{"formula": "Fd-3m ZnAl2O4(110) on a F-43m LiZnN(110) substrate", "xc": "r²SCAN+rVV10 with HSE06 band edges", "VBO (ZnAl2O4 relative to LiZnN) [eV]": -3.50, "CBO (ZnAl2O4 relative to LiZnN) [eV]": 0.64}
{"formula": "I4/m Ti5Te4(110)/R-3c Ga2O3(01-12) stack", "xc": "r²SCAN+rVV10", "remark": "this method failed a lab check: work of separation", "interfacial work of separation [J m-2]": 0.96}
{"formula": "Fm-3m HfO2(111)/ML WS2 stack", "xc": "r²SCAN+rVV10", "remark": "it rests on a soft mode; this method missed its lab check", "film k-value (static, out-of-plane)": 34.1}
{"formula": "P4/nmm Ta2Se(001)/Fm-3m YN(100) stack", "xc": "r²SCAN+rVV10", "shortest interatomic distance across the interface [Å]": 3.22, "interface dipole [eV]": 0.38}
{"formula": "Ir3Re gate electrode on a-Al2O3", "xc": "r2SCAN", "remark": "a learned potential made the glass", "vacuum WF of the gate electrode with the dielectric removed [eV]": 5.064, "W_sep (unrelaxed) [J m-2]": 1.428}
{"formula": "amorphous Ta0.9Be0.1O2.35 on GaN", "xc": "dielectric-dependent PBE0", "remark": "a learned potential made the glass", "calculated gate dielectric bandgap [eV]": 5.465}
{"formula": "platinum contact on GaN, Pt(311)/GaN(10-10), with beryllium on the gallium site at the interface", "case": "2.02×10¹⁴ cm⁻²", "xc": "HSE06", "remark": "an idealized interface; the same calculation in r2SCAN failed its lab check on Si and Ge", "change in electron barrier height upon doping [eV]": 0.03}
{"formula": "monolayer MoxW1−xTe2 (x = 0.75) stacked on monolayer MoSeTe", "xc": "r²SCAN+rVV10", "interlayer binding energy [meV/Å^2]": 17.17, "d_interlayer [Å]": 3.915, "interface dipole [eV]": 0.037}
{"formula": "Pnnm FeAs2(001) on a R-3 CaSnF6(01-12) substrate", "xc": "r²SCAN+rVV10 with HSE06 band edges", "VBO (FeAs2 relative to CaSnF6) [eV]": 6.23, "CBO (FeAs2 relative to CaSnF6) [eV]": -0.42}
{"formula": "largely disordered RuSr on amorphous ZrO2 with 2 O/nm² between them", "xc": "r2SCAN", "remark": "a learned potential made the glass", "vacuum WF of the gate electrode with the dielectric removed [eV]": 2.783, "W_sep (unrelaxed) [J m-2]": 3.254}
{"formula": "film of CoAl(110) on Nb-terminated aluminium diboride-type NbB2(0001)", "xc": "r²SCAN+rVV10", "interfacial work of separation [J m-2]": 4.95, "work of adhesion (capped at twice the metal surface energy) [J m-2]": 4.95, "Young's contact angle [degrees]": 32, "vertical distance across the interface [Å]": 2.13}
{"formula": "a-Si0.8Ti0.2O2/ML MoTe2 interface", "xc": "dielectric-dependent PBE0", "remark": "a learned potential made the glass; this method failed its lab check", "calculated gate dielectric bandgap [eV]": 7.758}
{"formula": "V3Ir in contact with GaP(100)", "xc": "r²SCAN with HSE06 band edges", "remark": "this method failed its lab check", "n-type SBH [eV]": 1.13, "p-type SBH [eV]": 1.10}
{"formula": "Pm-3m NdCd(100)/P63mc GaN(11-20)", "xc": "r²SCAN+rVV10 with HSE06 band edges", "remark": "this method failed a lab check: a barrier's change between two metals on one substrate; 4f levels left out", "n-type SBH [eV]": 1.41, "p-type SBH [eV]": 1.79}
{"formula": "Fm-3m Co2MnSi(111)/Fm-3m CaF2(111) stack", "xc": "r²SCAN+rVV10", "shortest interatomic distance across the interface [Å]": 2.06, "interface dipole [eV]": 1.15}
{"formula": "Fe3Ga on AlN(0001)", "xc": "r²SCAN with HSE06 band edges", "remark": "this method failed its lab check", "n-type SBH [eV]": 2.48, "p-type SBH [eV]": 3.13}
{"formula": "crystalline NbTiC2 gate electrode on a-HfO2", "xc": "r²SCAN with HSE06 band edges", "remark": "a learned potential made the glass; doubtful", "p-type SBH [eV]": 3.731}
{"formula": "P-3m1 SrZn2As2(0001) on Fd-3m Ge(111)", "xc": "r²SCAN+rVV10", "shortest interatomic distance across the interface [Å]": 2.46}
{"formula": "monolayer GaS on Td-WTe2", "xc": "r²SCAN+rVV10", "W_ad (unrelaxed) [J m-2]": 0.254, "out-of-plane spacing between the 2D layer and the electrode [Å]": 3.268, "contact work function [eV]": 4.731, "vacuum level with the sheet relative to that without it [eV]": -0.018}
{"formula": "P63/mmc WSe2(0001) on a P-3m1 SnSe2(0001) substrate", "xc": "r²SCAN+rVV10 with HSE06 band edges", "remark": "this method missed its lab check", "VBO (WSe2 relative to SnSe2) [eV]": 0.95, "CBO (WSe2 relative to SnSe2) [eV]": 1.10}
{"formula": "P-4m2 Si3Ge(112) [diamond structure (110)] on an I-42d ZnSiAs2(110) substrate", "xc": "r²SCAN+rVV10", "remark": "not checked against measurements", "VBO (Si3Ge relative to ZnSiAs2) [eV]": 0.30, "CBO (Si3Ge relative to ZnSiAs2) [eV]": -0.57}
{"formula": "WRh3 in contact with AlSb(001)", "xc": "r²SCAN with HSE06 band edges", "remark": "this method failed its lab check", "n-type SBH [eV]": 1.14, "p-type SBH [eV]": 0.43}
{"formula": "TiZr gate electrode on a-HfSiO4", "xc": "r2SCAN", "remark": "a learned potential made the glass", "vacuum WF of the gate electrode with the dielectric removed [eV]": 3.342, "W_sep (unrelaxed) [J m-2]": 3.115}
{"formula": "P63/mmc Ta4AlC3(0001)/R-3m B6P(01-12) stack", "xc": "r²SCAN+rVV10", "remark": "this method failed a lab check: work of separation", "interfacial work of separation [J m-2]": 4.55}
{"formula": "P63/mmc Ta2GaC(0001)/Fm-3m LiBr(100) stack", "xc": "r²SCAN+rVV10", "remark": "this method failed a lab check: work of separation", "interfacial work of separation [J m-2]": 0.60}
{"formula": "Cr(110) on ZnWO4(010) (wolframite structure)", "xc": "r²SCAN+rVV10", "remark": "this method failed a lab check: a work of adhesion's change between two substrates", "interfacial work of separation [J m-2]": 1.89, "work of adhesion (capped at twice the metal surface energy) [J m-2]": 1.89, "Young's contact angle [degrees]": 113}
{"formula": "largely disordered BaHf gate electrode on a-Al2O3", "xc": "r2SCAN", "remark": "a learned potential made the glass; this method failed its lab check", "metal gate effective work function [eV]": 3.088}
{"formula": "monolayer MoTe2 stacked on monolayer PtS2", "xc": "r²SCAN+rVV10 with HSE06 band edges", "remark": "this method failed a lab check: barrier for holes", "VBO (PtS2 relative to MoTe2) [eV]": -1.665}
{"formula": "HfNi2Si2 in contact with c-BN(110)", "xc": "r²SCAN with HSE06 band edges", "remark": "this method failed its lab check", "n-type SBH [eV]": 2.90, "p-type SBH [eV]": 2.88}
{"formula": "Fm-3m ZrN(100)/Pnma GeSe(100)", "xc": "r²SCAN+rVV10 with HSE06 band edges", "remark": "this method failed a lab check: a barrier's change between two metals on one substrate", "n-type SBH [eV]": 0.21, "p-type SBH [eV]": 1.12}
{"formula": "SrVO3 in contact with AlP(110)", "xc": "r²SCAN with HSE06 band edges", "remark": "this method failed its lab check", "n-type SBH [eV]": 1.65, "p-type SBH [eV]": 0.61}
{"formula": "R-3m MgAl2Se4(0001)/P63/mmc WSe2(0001) stack", "xc": "r²SCAN+rVV10", "interfacial work of separation [J m-2]": 0.25, "shortest interatomic distance across the interface [Å]": 3.67, "interface dipole [eV]": -0.07}